Within r2SCAN+rVV10, ordered BaCuSb0.5P0.5 in No. 187 is found to have an interband contribution to ε_2 at 0.5 eV of 3.4, an interband contribution to ε_2 at 0.75 eV of 0.17, an interband contribution to ε_2 at 1 eV of 0.82, an interband contribution to ε_2 at 1.25 eV of 2.5, an interband contribution to ε_2 at 1.5 eV of 6.5 and an interband contribution to ε_2 at 2 eV of 9.9. Mn6VTi5 in No. 71 was studied in DFT (r2SCAN), where its principal EFG component V_zz at the V site equals -0.30 ×10²¹ V/m², its V-site field-gradient asymmetry parameter equals 0.13, its absolute value of eQV_zz/h at the vanadium nucleus equals 0.380 MHz and its max. NQR freq. (V) equals 0.081 MHz. Within r2SCAN+rVV10, ordered Cs0.5K0.5TlI2 in No. 10 is found to have an electron effective mass m_e* at 2° from c of 0.35 mₑ, an electron mass parallel to the b-axis of 0.37 mₑ and a m_e* at 2° from the (100) plane normal of 1.2 mₑ. Within r2SCAN+rVV10, Hg3S2I2 in Imma is found to have a shear modulus μ of 7.4 GPa, a Young modulus of 20.1 GPa, a negative ratio of transverse to axial strain of 0.35, a density ρ of 6.98 g/cc, a B of 22.5 GPa and an elastic anisotropy index Aᵁ of 1.8. In experiments on Hg3S2I2 (Imma), the density is 7.045 g/cm³ (orthorhombic, X-ray density). Within DFT (r2SCAN), Ti2Te2S in No. 11 is found to have a V/N of 23 Å3/atom. Au5Pd5La2 in No. 47 was studied in DFT (r2SCAN), where its shortest Pd–Au bond length equals 2.70 Å, its distance between nearest gold atoms equals 2.73 Å, its distance between nearest palladium atoms equals 2.75 Å and its shortest La–Pd bond length equals 3.14 Å. Fe4NbY in No. 216 was studied in DFT (r2SCAN) (remark: metallic, and in good metals electrons carry most of the heat), where its K/μ equals 1.70, its speed of longitudinal sound waves equals 5.34 km/s, its shear sound velocity equals 3.06 km/s, its average speed of sound equals 3.40 km/s, its θ_Debye equals 409 K and its κ_ph,min equals 1.0 W/(m K). Within DFT (r2SCAN), ZnIr3Cr2 in No. 123 is found to have an average Bader volume of Cr of 9.2 Å^3, an average Bader volume of Ir of 17.6 Å^3 and an average Bader volume of Zn of 10.2 Å^3. C2H8N6O2 in No. 33 was studied in r2SCAN+rVV10, where its convex hull distance ΔE_hull equals 208 meV per atom, its cohesion energy equals 4.12 eV atom⁻¹ and its density ρ equals 1.67 g/cc. Within DFT (r2SCAN), BaPd2Al2 in I4/mmm is found to have a bulk resistivity times mean free path along the axis where the product is largest of 27.1 ×10⁻¹⁶ Ω m². Within DFT (r2SCAN), V2AuAgS4 in No. 164 is found to have a B_0 of 79 GPa. Within r2SCAN+rVV10 shifted to the HSE06 gap, PtK2ICl3 in No. 38 is found to have an index of refraction for a-polarized light (589 nm) of 1.74, an index of refraction for b-polarized light (589 nm) of 1.94 and a c-axis refractive index at 589 nm of 2.03. NiCoScSi2 in No. 119 was studied in DFT (r2SCAN), where its saturation magnetization equals 0.20 T and its degree of spin polarisation at the Fermi energy equals 21 %. Within DFT (r2SCAN), SrYGa3 in Cmcm is found to have a reflectance at a wavelength of 450 nm of 40 %, a reflectance at a wavelength of 550 nm of 45 %, a reflectance at a wavelength of 633 nm of 50 % and a reflectance at a wavelength of 650 nm of 50 %. Within DFT (r2SCAN), CuPbNaF6 in No. 149 is found to have a V/N of 15 Å3/atom. Sn3MnBr6Cl2 in No. 12 was studied in r2SCAN+U+rVV10, where its hole eff. mass (12° from [10−1]) equals 0.60 mₑ, its m_h* (∥ b) equals 1.0 mₑ and its hole eff. mass (31° from [101]) equals 1.6 mₑ. PdIBr4 in No. 2 was studied in r2SCAN+rVV10 shifted to the HSE06 gap, where its n_∞ equals 2.72, its high-frequency dielectric constant equals 7.39, its 589 nm refractive index equals 3.75, its birefringence Δn at long wavelengths equals 0.455, its double refraction for 589 nm light equals 1.138 and its photon energy at which the direct absorption coefficient reaches 1 μm⁻¹ equals 1.24 eV. Zn6Au5Ag in No. 65 was studied in DFT (r2SCAN), where its silver 4d occupation number per atom equals 9.9, its centroid of the occupied Ag 4d PDOS (E_F = 0) equals -5.40 eV, its gold 5d occupation number per atom equals 9.8, its centroid of the occupied Au 5d PDOS (E_F = 0) equals -5.16 eV, its zinc 3d occupation number per atom equals 10 and its centroid of the occupied Zn 3d PDOS (E_F = 0) equals -7.92 eV. InCoY2C in No. 123 was studied in DFT (r2SCAN), where its indium 5p occupation number per atom equals 2.4, its centroid of the occupied In 5p PDOS (E_F = 0) equals -2.03 eV, its carbon 2p occupation number per atom equals 3.4 and its centroid of the occupied C 2p PDOS (E_F = 0) equals -3.45 eV. Within DFT (r2SCAN), TaIn2BiO8 in No. 65 is found to have an E_form of -1.9 eV atom⁻¹. Within r2SCAN+U+rVV10, TlMn2SbCl8 in C2/m is found to have a total magnetic moment per atom of 0.0 μB/atom. C10H14ClMnN5O5 in P-1 was studied in r2SCAN+rVV10, where its B_0 equals 23 GPa. CuCo6Ti5 in No. 71 was studied in DFT (r2SCAN), where its logarithmic volume derivative of the magnetic moment equals 2.46 and its B equals 165 GPa. In2AgIr2La5 in No. 127 was studied in DFT (r2SCAN), where its C_abs/V of a small sphere in water (400–700 nm) equals 17 μm²/μm³ and its C_abs/V of a small sphere in water (700–1350 nm) equals 5.4 μm²/μm³. Y2CuAu3Ga4 in P-4m2 was studied in DFT (r2SCAN), where its average Bader volume of Y equals 16.4 Å^3, its average Bader volume of Cu equals 15.9 Å^3, its average Bader volume of Au equals 25.8 Å^3 and its average Bader volume of Ga equals 15.9 Å^3. Within r2SCAN+rVV10, Y8Ge3AsTe3 in No. 166 is found to have a calculated band gap in the presence of spin-orbit coupling of 0.00 eV. Na2Ba2B10O19H2 in No. 5 was studied in hybrid DFT (HSE06), where its calculated VBM–CBM gap equals 6.6 eV. Within DFT (r2SCAN), La2PrNdO4Se3 in Amm2 is found to have a V/N of 21 Å3/atom. Within DFT (r2SCAN), NiY2La in No. 123 is found to have a lanthanum 5d occupation number per atom of 2.5, a centroid of the occupied La 5d PDOS (E_F = 0) of -0.88 eV, a lanthanum 4f occupation number per atom of 0.1, a centroid of the occupied La 4f PDOS (E_F = 0) of -0.50 eV, an yttrium 4d occupation number per atom of 2.1 and a centroid of the occupied Y 4d PDOS (E_F = 0) of -1.63 eV. HfMgNa2S4 in No. 10 was studied in DFT (r2SCAN), where its shortest Hf–S bond length equals 2.53 Å, its shortest Mg–S bond length equals 2.60 Å and its shortest Na–S bond length equals 2.80 Å. Within DFT (r2SCAN), Ca3AgGa2 in P4/mmm (remark: metallic, and in good metals electrons carry most of the heat) is found to have an electronic contribution to the thermal conductivity (WF law, PBEsol, 300 K) of 25 W/(m K), a K/μ of 1.59, a speed of longitudinal sound waves of 4.30 km/s, a shear sound velocity of 2.51 km/s, an average speed of sound of 2.78 km/s, a θ_Debye of 285 K and a κ_ph,min of 0.61 W/(m K). Within DFT (r2SCAN), ZnPd2Y3 in No. 123 is found to have a B_0 of 84 GPa.